PET-OMAD-S (machine-learned potential) run on RbLaTa2O7 in P4/mmm, +3% biaxial strain in the (110) plane finished: strain energy E_s = 10.72 meV per atom, average in-plane stress (tensile positive) = 3.552 GPa
PET-OMAD-S (machine-learned potential) run on SiSn in Cm, -2% biaxial strain in the (010) plane finished: strain energy E_s = 7.131 meV per atom, average in-plane stress (tensile positive) = -2.114 GPa
PBEsol run on SrLi4Se2I2 in P4/mmm, +4.5% shear deformation between [001] and [100] finished: strain energy E_s = 1.296 meV per atom, shear stress τ = 0.338 GPa
PBE run on CoP3 in Im-3, -0.75% isotropic strain within the (111) plane finished: strain energy E_s = 1.992 meV per atom, average in-plane stress (tensile positive) = -2.685 GPa
PBEsol run on matlockite (PbFCl) in P4/nmm, -4.5% uniaxial strain along [001], other dimensions held finished: strain energy E_s = 10.46 meV per atom, uniaxial normal stress (compression negative) = -4.043 GPa
PET-OMat-S (machine-learned potential) run on Hf3Al4C6 in R-3m, +1.5% isotropic strain within the (0001) plane finished: strain energy E_s = 7.689 meV per atom, average in-plane stress (tensile positive) = 6.658 GPa
PBE run on MoSSe, sheet, ε_biax = +1% in plane finished: strain energy E_s = 2.833 meV per atom, average in-plane stress σ_2D (+ tensile, − compressive) = 1.456 N/m
PET-OMat-S (machine-learned potential) run on WVN2 in Pmm2, ε_[001] = -2.4%, uniaxial finished: strain energy E_s = 9.735 meV per atom, uniaxial normal stress (compression negative) = -13.87 GPa
r2SCAN run on ordered In0.25Ga0.5Al0.25Sb in Pmm2, ε_[100] = -1.5%, uniaxial finished: strain energy E_s = 1.732 meV per atom, uniaxial normal stress (compression negative) = -1.233 GPa
MACE-MPA-0 (machine-learned potential) run on ZrTi3Si4 in Pm, +5.4% shear strain between [100] and [010] finished: strain energy E_s = 11.49 meV per atom, shear stress τ = 4.344 GPa
LDA run on SnPbSSe in Pmm2, +1.2% shear deformation between [100] and [010] (remark: doubtful) finished: strain energy E_s = 0.174 meV per atom, shear stress τ = 0.185 GPa
rigid-ion Morse (force field) run on Ti2AlCuO6 in R3, ε_[1-100] = -3%, uniaxial finished: strain energy E_s = 7.654 meV per atom, uniaxial normal stress (compression negative) = -8.904 GPa
MACE-MPA-0 (machine-learned potential) run on PdPtTe2Se2 in Pm, ε_[010] = +1.2%, uniaxial finished: strain energy E_s = 0.830 meV per atom, uniaxial normal stress (compression negative) = 0.954 GPa
MACE-MPA-0 (machine-learned potential) run on ordered In0.5GaAl0.5O3 in R3, uniaxial ε_[0001] = +3%, ε_⊥ = 0 finished: strain energy E_s = 8.070 meV per atom, uniaxial normal stress (compression negative) = 8.271 GPa
MACE-MPA-0 (machine-learned potential) run on ordered Ba0.5Sr0.5TiO3 in P4/mmm, +6.75% shear deformation between [110] and [001] finished: strain energy E_s = 20.64 meV per atom, shear stress τ = 7.741 GPa
MACE-MPA-0 (machine-learned potential) run on InCuPI in I2_12_12_1, +4.5% shear deformation between [010] and [001] finished: strain energy E_s = 2.434 meV per atom, shear stress τ = 0.625 GPa
PBEsol run on PtSnSe4, sheet, ε_biax = +2% in plane finished: strain energy E_s = 8.405 meV per atom, average in-plane stress σ_2D (+ tensile, − compressive) = 1.619 N/m
PBEsol run on GaSe in I4/mcm, +2.4% uniaxial strain along [110] finished: strain energy E_s = 1.659 meV per atom, uniaxial normal stress (compression negative) = 1.108 GPa
SevenNet-0 (machine-learned potential) run on Ba3Ti2SnO9 in Cmmm, +0.75% biaxial strain in the (010) plane finished: strain energy E_s = 1.491 meV per atom, average in-plane stress (tensile positive) = 2.306 GPa
SevenNet-0 (machine-learned potential) run on Ir2NbHfO8 in C2/m, ε_[001] = +1%, uniaxial finished: strain energy E_s = 0.254 meV per atom, uniaxial normal stress (compression negative) = 0.681 GPa
r2SCAN run on SnPbTe2 in P4/mmm, ε_[001] = +0.8%, uniaxial finished: strain energy E_s = 0.719 meV per atom, uniaxial normal stress (compression negative) = 0.885 GPa
PET-OMat-S (machine-learned potential) run on In2GaSb2Bi in Imm2, uniaxial ε_[001] = -4.5%, ε_⊥ = 0 finished: strain energy E_s = 12.18 meV per atom, uniaxial normal stress (compression negative) = -2.459 GPa
PET-OMat-S (machine-learned potential) run on InAg3 in P-3m1, +2.4% isotropic strain within the (0001) plane finished: strain energy E_s = 8.627 meV per atom, average in-plane stress (tensile positive) = 2.387 GPa
PET-OMat-S+D3(BJ) (machine-learned potential) run on LiSbS2 in R-3m, ε_[11-20] = +1%, uniaxial finished: strain energy E_s = 0.455 meV per atom, uniaxial normal stress (compression negative) = 0.764 GPa
rev-vdW-DF2 run on hexagonal BN, uniaxial ε_[1-100] = +1.6%, ε_⊥ = 0 finished: strain energy E_s = 6.005 meV per atom, uniaxial normal stress (compression negative) = 13.60 GPa
EAM (force field) run on hcp Co, +1.2% isotropic strain within the (0001) plane finished: strain energy E_s = 3.550 meV per atom, average in-plane stress (tensile positive) = 4.112 GPa
PBEsol run on H2HgSnO4 in Pmc21, +2% biaxial strain in the (001) plane finished: strain energy E_s = 4.034 meV per atom, average in-plane stress (tensile positive) = 3.133 GPa
SevenNet-l3i5 (machine-learned potential) run on Ti3Hf2CN4 in R3m, +0.75% shear deformation between [0001] and [1-100] finished: strain energy E_s = 0.294 meV per atom, shear stress τ = 1.183 GPa
PW91 run on CuAu-ordered GaSb0.5As0.5 in P-4m2, (100)-plane biaxial strain: +2.25%, cell clamped out of plane finished: strain energy E_s = 10.50 meV per atom, average in-plane stress (tensile positive) = 2.563 GPa
PET-OMat-S (machine-learned potential) run on Co3Ir in Cmc2_1, +1.6% isotropic strain within the (001) plane finished: strain energy E_s = 6.418 meV per atom, average in-plane stress (tensile positive) = 5.355 GPa
PET-OMat-S (machine-learned potential) run on bronze-phase TiO2, (001)-plane biaxial strain: +3%, cell clamped out of plane finished: strain energy E_s = 27.12 meV per atom, average in-plane stress (tensile positive) = 10.83 GPa
PET-OMAD-S (machine-learned potential) run on Al6TaTi in Cmmm, -1.5% isotropic strain within the (010) plane finished: strain energy E_s = 6.431 meV per atom, average in-plane stress (tensile positive) = -4.632 GPa